Simulation summary

Calculations on monoclinic TiZrHfTe3Se3 in Cm, no. 8 with DFT-LDA yield a density of states within about 0.4 eV of the Fermi level of 0.358 states/eV per atom.
With r2SCAN meta-GGA, we obtain for a neutral missing Au atom (site 2 of 4) in monoclinic Au-Cu-Bi compound Au8Cu4Bi in C2/m, no. 12 (26-atom cell) a density of states within about 0.4 eV of the Fermi level of 0.344 states/eV per atom.